Ti2RhNiSb2 in R3m, gallium dopant on an antimony site (Ga_Sb) (next to 3 Ni, 1 Rh and 6 Ti), 1 of 8 replaced by hybrid DFT (HSE06) → density of states within about 0.4 eV of the Fermi level 0.403 states/eV per atom
ordered Mg2Si0.5Ge0.5 in P4/mmm by evGW0@r²SCAN → computed band gap 0.46 eV
Hf2ZrTiSe8 in P3m1, neutral Se vacancy (site 4 of 8), 36-atom cell, from the pure elements by BEEF-vdW (remark: doubtful: it includes the strain energy of another functional's geometry) → defect formation energy 3.39 eV
TiNi3Zn2 in P-3m1 by hybrid DFT (HSE06) → density of states within about 0.4 eV of the Fermi level 0.507 states/eV per atom
CoCr2Te4 in C2/m, (001) slab, 11.6 Å thick film by HSE12 → net moment 1.02 μB/atom
MgZnSSe in P63mc by hybrid DFT (HSE06) → computed widest gap near the Fermi level 3.110 eV, computed gap between filled and empty levels 3.110 eV
1T-cobalt diselenide, two-dimensional crystal, 2-layer-thick film by rVV10 → density of states within about 0.2 eV of the Fermi level 0.836 states/eV per atom
double perovskite Ba2YSbO6 in Fm-3m, Sn substituting for Sb, 1 in 4 by rMS-RPBEl (remark: doubtful) → net spin moment of the cell 0.328 μB, largest spin moment on one atom 0.027 μB
ordered Sr0.5Ca0.5Bi3 in P4/mmm, lanthanum dopant on a strontium site (La_Sr), 1 of 4 replaced by DFT (r2SCAN) (remark: doubtful) → density of states within about 0.4 eV of the Fermi level 0.544 states/eV per atom
Cu2HfSe3 in P21/m, neutral Cu-on-Hf antisite, 24-atom cell by r²SCAN+D3(BJ)-ATM (remark: doubtful: the moment doesn't fit the electron count, so bands are partly filled on this k-mesh) → net spin moment of the cell 0.561 μB, largest spin moment on one atom 0.047 μB
HfTiW14 in Cmmm, neutral W vacancy (site 3 of 6), 32-atom cell, from the pure elements by MACE-MPA-0 (machine-learned potential) → defect formation energy 2.84 eV
Hf2RuAu6 in C2/m, (001) slab, 12.4 Å thick film by DFT (r2SCAN) → mean distance to the nearest neighbour 2.773 Å, distance between the film's outermost nuclei 10.53 Å, shortest distance between two atoms 2.587 Å